Computed values

According to PBEsol, ordered Ta$_{0.5}$Nb$_{0.5}$P in Imm2 (uniaxially strained by +0.5% along [010]) has a strain energy of 0.303 meV per atom and a uniaxial stress (+ tensile, − compressive) of 1.359 GPa.